Simulation summary

| Crystal | Symmetry | Case | Method | Remark | Formation energy with Fermi level in mid gap [eV] | Most stable charge with Fermi level in mid gap [e] |
|---|---|---|---|---|---|---|
| wurtzite CdSe | P63mc | Ni on Cd's site, with the pure elements as reservoirs | r2SCAN+rVV10 with HSE06 band edges | not checked against measurements | 1.43 | 0.00 |
| ordered Ga$_{0.875}$Al$_{0.125}$As | F$\bar{4}$3m | Nb$_\text{Al}$ defect, ordered structure, atoms exchanged with the bulk elements | r2SCAN with HSE06 band edges | not checked against measurements | 2.02 | 0.00 |